Simulation summary

bare InP(110), surface In atom (bonded to 3 P, and to I of the adsorbate; 0.2 Å below the adsorbate-free surface's top heavy atom; one of 2 alike) beside reacted SiH2I2 (split into H2ISi (on In and P) and I (on In)), coverage 0.68 per nm² | HSE06 ΔSCF on r²SCAN+rVV10 geometries (remark: its lab check passed, but had no case like this; its calibration, in a metal, may not carry over; other products may be lower) | EB(In 3d5/2) (adsorbate-free surface E_vac = 0, calibrated to one experimental line) 449.31 eV
hydroxylated cubic bixbyite In2O3(111) (3.4 bridging OH/nm²), surface In atom (bonded to 5 O, and to O of the adsorbate; 1.3 Å below the adsorbate-free surface's top heavy atom) beside reacted acetylacetone (enol) (split into C5H7O2 (on In) and H (on O)), coverage = 0.56/nm2 | HSE06 ΔSCF on r²SCAN+rVV10 geometries (remark: its calibration, in a metal, may not carry over; other products may be lower) | EB(In 3d5/2) (adsorbate-free surface E_vac = 0, calibrated to one experimental line) 448.77 eV